First-principles data

At the r2SCAN with semicore states level, a Zn atom (bonded to 4 O at 1.92 to 2.01 Å) in non-crystalline Ga-Zn oxide of metal composition Ga:Zn = 1:2 (pristine, quenched model 7) (remark: such values missed their lab check; a learned potential made the glass; the sign means little, as η is near 1) shows a quadrupole coupling C_Q of ⁶⁷Zn of -16.3 MHz. According to HSE06 on r2SCAN geometries, a Zn atom (bonded to 4 O; 2.73 Å from the defect) at an O vacancy holding two H (charge +2; as one H on metal and a hydroxyl; the missing O was bonded to 1 In and 3 Zn; nearest metals Zn at 1.7 Å, In at 1.9 Å, Zn at 2.2 Å, Zn at 2.7 Å and In at 3.3 Å) in non-crystalline In-Zn oxide of metal composition In:Zn = 1:2 (remark: such values missed their lab check; a learned potential made the glass; the sign means little, as η is near 1) has a quadrupole coupling C_Q of ⁶⁷Zn of 11.3 MHz. At the r2SCAN with semicore states level, a Zn atom (bonded to 4 O at 1.91 to 2.06 Å) in non-crystalline Ga-Zn oxide of metal composition Ga:Zn = 2:1 (pristine, quenched model 8) (remark: such values missed their lab check; a learned potential made the glass) shows a quadrupole coupling C_Q of ⁶⁷Zn of 37.2 MHz. At the LAK on r2SCAN geometries level, a Zn atom (bonded to 4 O at 1.90 to 2.06 Å) in a-In–Ga–Zn–O with cation ratio In:Ga:Zn = 1:1:4 (pristine, quenched model 5) (remark: such values missed their lab check; a learned potential made the glass) shows a quadrupole coupling C_Q of ⁶⁷Zn of -20.8 MHz.